1. gas-phase reaction of Ni(PF3)3 with H2 giving the oxidative-addition product NiH2(PF3)3: ωB97X-D3(BJ) Ni partial charge in the first reactant (Hirshfeld scheme) -0.19 e, reacting H–H bond distance in reactant 2 0.76 Å, H-H Mayer bond order (reacting bond, second reactant) 1.00
2. gas-phase reaction of NiCl2 with H2 giving the oxidative-addition product NiH2Cl2: ωB97X-D3(BJ) Ni partial charge in the first reactant (Hirshfeld scheme) 0.41 e, reacting H–H bond distance in reactant 2 0.76 Å, H-H Mayer bond order (reacting bond, second reactant) 1.00
3. gas-phase reaction of Ni(CO)3 with CH4 giving the oxidative-addition product NiH(CH3)(CO)3: ωB97X-D3(BJ) Ni partial charge in the first reactant (Hirshfeld scheme) -0.04 e, bond distance d(C–H) (reactant 2, reacting bond) 1.10 Å, C–H Mayer bond order in the second reactant (reacting bond) 1.00, Hirshfeld (stockholder) charge of carbon in the second reactant -0.17 e